compound & system & method & remark & ΔE$_{ads}$ prior to reaction (< 0 when bound) [eV] & product energy relative to the separated reactants [eV] \\
\hline
dimerized Si(100)-(2×1) with one terminal Si-H bond per dimer atom & etch step H2O2(g) → H2O (near the surface, with no covalent bond to it) + O (on the site's own Si and its neighbour Si), with the surface's Si-Si parted (the first reaction of H2O2 near the Si-O back bond of (*O)(*Si)(*SiH)SiH; O inserted in one of its back bonds), simulation cell of 1.18 nm² & RPBE//r²SCAN+rVV10 & not checked against measurements & 0.08 & -4.90 \\